Q: What does PBEsol ΔSCF on r²SCAN+rVV10 geometries give for a surface Co atom (bonded to 9 Co, and to 2 F of the adsorbate; 0.2 Å above the adsorbate-free surface's top heavy atom) beside reacted NF3 (split into N (on Co) and 3 × F (on Co)) on clean Co(0001) surface (coverage 1.19 × 10¹⁴ cm⁻²) (remark: its lab check passed, but had no case like this; its calibration, in a metal, may not carry over; other products may be lower; about the mean of a spin-split line)?
A: The core-level Co 2p3/2 binding energy (from the Fermi level, calibrated to one measured line) is 778.05 eV.

Q: What does r²SCAN ΔSCF on r²SCAN+rVV10 geometries give for a Co atom (bonded to 7 C, and to 2 Al of the surface) of intact adsorbed CoCp(CO)2 on bare RuAl(110) (coverage 1.00 per nm²) (remark: its lab check passed, but had no case like this; its calibration, in a metal, may not carry over; less sure for a transition metal in a compound)?
A: The core-level Co 2p3/2 binding energy (from the Fermi level, calibrated to one measured line) is 779.02 eV.

Q: What does PBEsol ΔSCF on r²SCAN+rVV10 geometries give for a surface Co atom (bonded to 7 Si, and to C of the adsorbate; 0.6 Å below the adsorbate-free surface's top heavy atom) beside intact adsorbed COS on (111)-oriented CoSi2 with a bare surface ending in the atomic planes Si, Co, Si (coverage 0.91 × 10¹⁴ cm⁻²) (remark: its lab check passed, but had no case like this; its calibration, in a metal, may not carry over; at best metastable, as a reacted form is lower)?
A: The core-level Co 2p3/2 binding energy (from the Fermi level, calibrated to one measured line) is 778.91 eV.

Task: estimate the r²SCAN ΔSCF on r²SCAN+rVV10 geometries result for a Co atom (in a molecule with no bond to the surface; bonded to 5 C and Co; one of 2 alike) of intact adsorbed dicobalt hexacarbonyl tert-butylacetylene on amorphous SiO2 with 4.1 Si-CH3 groups/nm² (coverage 0.69 × 10¹⁴ cm⁻²) (remark: its lab check passed, but had no case like this; one small patch, and a learned potential made the glass; its calibration, in a metal, may not carry over; less sure for a transition metal in a compound).
Answer: core-level Co 2p3/2 binding energy (from the vacuum level of the adsorbate-free surface, calibrated to one measured line) 785.92 eV

Q: What does r²SCAN ΔSCF on r²SCAN+rVV10 geometries give for a Co atom (bonded to 7 C, and to 2 Ru of the surface) of intact adsorbed CoCp(CO)2 on clean Ru(0001) surface (coverage 0.99 × 10¹⁴ cm⁻²) (remark: its lab check passed, but had no case like this; its calibration, in a metal, may not carry over; at best metastable, as a reacted form is lower; less sure for a transition metal in a compound)?
A: The core-level Co 2p3/2 binding energy (from the Fermi level, calibrated to one measured line) is 779.07 eV.